At the harmonic transition-state theory on r2SCAN+rVV10//rev-vdW-DF2 level, (CH₃)₃CNH₂(ads) → (CH₃)₃CNH(ads) + H(ads) on Mo(110) at a Cl precoverage of 8.0 nm⁻² (1.12 nm² cell) (remark: the same calculation in rev-vdW-DF2 missed its lab check on clean surfaces' barriers; the layer rearranges into a higher form than its reference, and a lower one may exist; may be too fast, as any rise to the separated fragments isn't counted) shows a log10 of the rate constant of the forward reaction in s⁻¹ at 200 °C of 2.8, a log10 of the rate constant of the forward reaction in s⁻¹ at 300 °C of 4.5, a log10 of the rate constant of the forward reaction in s⁻¹ at 400 °C of 5.7 and a log10(reaction probability per collision from the gas) at 300 °C, site blocking by the layer ignored of -10.5. At the DFT-r2SCAN level, a Ga atom (bonded to 4 O; 2.24 Å from the defect) at an O vacancy holding two H (charge 0; as two H on metals; the missing O was bonded to 2 Ga and 2 Zn; nearest metals Ga at 2.2 Å, Ga at 2.4 Å, Zn at 2.5 Å, Zn at 2.6 Å and Ga at 3.6 Å) in amorphous oxide of Ga and Zn in the atomic ratio 2:1 (remark: not checked against measurements; a learned potential made the glass; with the core hole its sign may differ) shows an initial-state Ga 1s core-level shift (CLS) from the mean Ga binding energy in the defect-free film of -0.11 eV and a Ga 1s BE shift (initial state only, same atom, defective minus pristine) of 0.07 eV. At the DFT-HSE06 level, a vacancy of Cd in zinc-blende CdTe (F-43m) (in its lowest form at each charge) (remark: not checked against measurements) shows a change in defect formation energy at -1.5% volumetric strain under hydrostatic deformation, charge state -2, Fermi level at the VBM of -120 meV, a change in defect formation energy at +1.5% volumetric strain under hydrostatic deformation, charge state -2, Fermi level at the VBM of 97 meV, a ΔE_f at -2% biaxial strain in the (001) plane, lowest-energy defect orientation, q = -2, E_F = E_VBM of -231 meV, a ΔE_f at +2% biaxial strain in the (001) plane, lowest-energy defect orientation, q = -2, E_F = E_VBM of -101 meV, an E_form(ε = -1%) − E_form(ε = 0), uniaxial σ ∥ [110], q = -2, E_F = E_V, lowest-energy orientation of -107 meV and an E_form(ε = +1%) − E_form(ε = 0), uniaxial σ ∥ [110], q = -2, E_F = E_V, lowest-energy orientation of -24 meV. According to DFT-r2SCAN, an O atom (bonded to 2 In and 1 Ga; 2.69 Å from the defect) at interstitial H (charge -1; as H on metal; nearest metals In at 1.8 Å, In at 2.2 Å, In at 2.5 Å, Ga at 3.0 Å and Ga at 3.2 Å) in amorphous oxide of In and Ga in the atomic ratio 1:1 (remark: not checked against measurements; a learned potential made the glass; usually not the lowest form at this charge; without the cell's charged background, about 0.2 eV higher per unit of positive charge; with the core hole its sign may differ) has an initial-state O 1s core-level shift (CLS) from the mean O binding energy in the defect-free film of -0.02 eV and an O 1s BE shift (initial state only, same atom, defective minus pristine) of -0.02 eV. At the DFT-r2SCAN level, the Si-F pair (Si on Ru's site and F off-centre on a vacant Ru site) in Ru (P63/mmc) (96-site supercell) shows a Si–F separation in the most stable configuration found of 2.38 Å. According to rev-vdW-DF2 with HSE06 band edges, phosphorus incorporated on the lead sublattice (P_Pb) in galena (PbS) (Fm3̄m, #225) (with the pure elements as reservoirs) (remark: not checked against measurements) has a formation energy for E_F in the middle of the band gap of 1.80 eV and a favoured charge state with the Fermi energy at the middle of the band gap of 1 e. At the DFT-HSE06 level, Cl on C's site next to Ti on Si's site in 4H-SiC (P63mc) (4H polytype, charge 0, spin 1/2, on the quasi-cubic site of C and the quasi-cubic site of Si, about Cs symmetry, nucleus: C with 3 Si at 1.84 to 1.87 Å and 1 Ti at 1.96 Å, 1.96 Å from the atom with the most spin) (remark: the ground state is unsure) shows a smallest-magnitude principal value of the ¹³C hyperfine tensor of -7.61 MHz, a principal ¹³C hyperfine coupling constant of intermediate magnitude of -9.30 MHz, a ¹³C hyperfine tensor eigenvalue with the largest absolute value of -10.4 MHz and a core-polarization correction to the ¹³C Fermi-contact hyperfine coupling of 2.92 MHz. According to r2SCAN-D4/SMD//B3LYP-D4, Si–O bond cleavage in Si(OH)₃-OSi(OH)₃ (a cluster model of SiO₂) by H₃PO₄ in aqueous solution (6 further explicit waters, etchant at 1 mol/L, associative path) (remark: this method missed its lab check) has a Gibbs free energy of activation ΔG‡ at 25 °C for the greatest climb from the reactants or any previously reached minimum of 62.8 kJ/mol and a common logarithm of the transition-state theory (TST) rate per bond per second in 1 molar etchant at 25 °C of 1.8. According to one-shot HSE06 on r2SCAN+rVV10 orbitals and geometries, a Pca2_1 ZrO₂ (001) slab in vacuum (6 cation layers) (polar axis c, 1×2 cell, with 2 × (OH⁻ added on the positive face and H⁺ added on the negative face), doped with 2 Y for Zr and 1 O vacancy per 53 Å² cell, dopants in the outermost cation layer at the polarization's negative face) (remark: not checked against measurements; includes a lasting rearrangement of the host; sensitive to the arrangement of H; the k-mesh can miss a band edge) has an IP of the P+ surface of 7.40 eV, an E_vac − E_VBM at the negative polar surface of 7.29 eV, an electron affinity (EA) on the face with positive polarisation charge of 2.21 eV, an E_vac − E_CBM at the negative polar face of 2.10 eV and a theoretical energy band gap (counting any surface states) of 5.19 eV. According to LAK on r2SCAN geometries, an O atom (bonded to 3 In; 3.72 Å from the defect) at interstitial H (charge -1; as H on metal; nearest metals Ga at 1.5 Å, In at 2.5 Å, Ga at 2.6 Å, Ga at 3.1 Å and In at 3.4 Å) in amorphous In-Ga oxide (In:Ga = 2:1) (remark: such values missed their lab check; a learned potential made the glass; usually not the lowest form at this charge; includes a lasting rearrangement of the glass) has a ¹⁷O quadrupolar coupling constant C_Q of 4.67 MHz. According to r2SCAN with semicore states, a Zn atom (bonded to 4 O at 1.90 to 2.29 Å) in amorphous oxide of Ga and Zn in the atomic ratio 1:1 (defect-free, quenched sample 3) (remark: such values missed their lab check; a learned potential made the glass) has a C_Q (e²qQ/h) of ⁶⁷Zn of 35.7 MHz. According to DFT-r2SCAN, N substituting for O near the a-HfO₂/a-InGaZn₄O₇ interface (0.7 Å into the amorphous HfO2 from interface 2, at a site bonded to 3 Hf, Fermi level at the VBM of amorphous InGaZn4O7, against N2 molecules and O2 molecules) (remark: one site in one model; not converged with the cell's size; not checked against measurements) has an E^f (q = +1) of 3.79 eV.